Calculated properties

Q: What does SCAN+rVV10 give for a sheet of Ge18S18AsSe17?
A: The density of states within about 0.4 eV of the Fermi level is 0.202 states/eV per atom.

Q: What does vdW-DF2 give for aluminum substituting for tantalum in AlB2-type TaB₂ (#191) (25% Al)?
A: The density of states within about 0.4 eV of the Fermi level is 0.296 states/eV per atom.

Q: What does DFT-LDA give for bismuth substituting for tellurium in ZnNiCu₂Te₄ (#121) (1 in 16)?
A: The density of states within about 0.4 eV of the Fermi level is 0.698 states/eV per atom.

Task: estimate the r2SCAN meta-GGA result for In₁₅V (#5) (far pair).
Answer: density of states within about 0.4 eV of the Fermi level 0.480 states/eV per atom, spin polarisation near the Fermi level 10.15 %, net spin moment of the cell 6.741 μB and largest spin moment on one atom 3.083 μB

Task: estimate the GGA-PBEsol result for La₆AsP₂Se₃ (#12).
Answer: density of states within about 0.4 eV of the Fermi level 0.392 states/eV per atom

Task: estimate the r2SCAN meta-GGA result for Cu₄TiMg (#123).
Answer: density of states within about 0.4 eV of the Fermi level 0.461 states/eV per atom, spin polarisation near the Fermi level 16.16 % and largest spin moment on one atom 0.461 μB

Q: What does HSE06 hybrid DFT give for Ni₄TaZrSi₄ (#65)?
A: The density of states within about 0.4 eV of the Fermi level is 0.366 states/eV per atom, the highest zone-centre vibration of the computed cell is 531.0 cm⁻¹ and the energy of mixing from TaNi2Si2 and ZrNi2Si2 in the I4/mmm structure is 9.321 meV/atom.

Task: estimate the r2SCAN meta-GGA result for Al₄NiPtAgIr (#38).
Answer: density of states within about 0.4 eV of the Fermi level 0.318 states/eV per atom and energy of mixing from IrPt2NiAl4 and IrAg2NiAl4 in the I4mm structure 9.234 meV/atom

Task: estimate the DFT-LDA result for cadmium substituting for magnesium (10-fold site) in PtYMg₅ (#63) (1 in 30).
Answer: density of states within about 0.4 eV of the Fermi level 0.486 states/eV per atom

Task: estimate the r2SCAN+rVV10 result for ruthenium substituting for iron in Co₄Fe (#164) (25% Ru).
Answer: density of states within about 0.4 eV of the Fermi level 0.787 states/eV per atom, spin polarisation near the Fermi level -58.34 %, net spin moment of the cell 36.2 μB and largest spin moment on one atom 2.851 μB

Q: What does r2SCAN+SOC give for Zn₄Cu₃Au (#123)?
A: The density of states within about 0.4 eV of the Fermi level is 0.245 states/eV per atom.

Task: estimate the HSE06 hybrid DFT result for a neutral interstitial argon atom in Al₄GaAg₃Sr₂ (#115) (30-atom cell).
Answer: density of states within about 0.4 eV of the Fermi level 0.342 states/eV per atom

Task: estimate the TM result for a neutral He interstitial in PdNiGe (P4/nmm) (24-atom cell).
Answer: density of states within about 0.4 eV of the Fermi level 0.243 states/eV per atom

Q: What does r2SCAN meta-GGA give for a neutral Sn-on-Pt antisite (site 4 of 4) in Pt9ZnSn2 (P4/mmm) (24-atom cell)?
A: The density of states within about 0.4 eV of the Fermi level is 0.290 states/eV per atom.

Task: estimate the r2SCAN meta-GGA result for silicon substituting for gallium (next to 4 As) in Ga₂InNAs₂ (#44) (10% Si).
Answer: density of states within about 0.4 eV of the Fermi level 0.119 states/eV per atom

Task: estimate the r2SCAN meta-GGA result for a neutral arsenic vacancy (site 2 of 4) in MoTa₃As₄P₄ (#8) (36-atom cell).
Answer: density of states within about 0.4 eV of the Fermi level 0.218 states/eV per atom

Q: What does r2SCAN+SOC give for TaNb4Ga3 (C2/c)?
A: The density of states within about 0.4 eV of the Fermi level is 0.605 states/eV per atom.

Task: estimate the GGA-PBEsol result for niobium substituting for tungsten in ReW₂O₉ (#65) (1 in 4).
Answer: density of states within about 0.4 eV of the Fermi level 0.082 states/eV per atom

Q: What does optB88-vdW give for Ga₂Co₂₁B₆ (#225)?
A: The density of states within about 0.4 eV of the Fermi level is 1.222 states/eV per atom, the spin polarisation near the Fermi level is -33.41 % and the largest spin moment on one atom is 1.382 μB.

Q: What does r2SCAN meta-GGA give for F substituting for O in CuO (P42/mmc) (5% F)?
A: The density of states within about 0.4 eV of the Fermi level is 0.587 states/eV per atom.

Task: estimate the r2SCAN meta-GGA result for Cu substituting for Ni (next to 12 Ni) in CoNi7 (Fm-3m) (1 in 28).
Answer: density of states within about 0.4 eV of the Fermi level 1.037 states/eV per atom, spin polarisation near the Fermi level -73.59 %, net spin moment of the cell 27.54 μB and largest spin moment on one atom 1.971 μB

Task: estimate the r2SCAN meta-GGA result for In₈PtPd₃Zr₄ (#139).
Answer: density of states within about 0.4 eV of the Fermi level 0.422 states/eV per atom and energy of mixing from ZrPdIn2 and ZrPtIn2 in the P4/mmm structure -2.916 meV/atom

Task: estimate the GGA-PBEsol result for lithium substituting for silver (next to 3 In and 6 Sr) in InAgSr (#157) (1 in 9).
Answer: density of states within about 0.4 eV of the Fermi level 0.594 states/eV per atom

Task: estimate the HSE06 hybrid DFT result for the neutral scandium self-interstitial in Sc₈C₃Se₃O (#166) (30-atom cell).
Answer: density of states within about 0.4 eV of the Fermi level 0.294 states/eV per atom